DFT results

- trigonal lithium barium protactinium oxide (Li<sub>2</sub>Ba<sub>3</sub>PaO<sub>6</sub>) in No. 164: DFT-r2SCAN V/N 19 Å^3/atom
- tetragonal intermetallic Ti<sub>2</sub>Cd in No. 139: DFT-r2SCAN average Cd Bader charge -0.73 e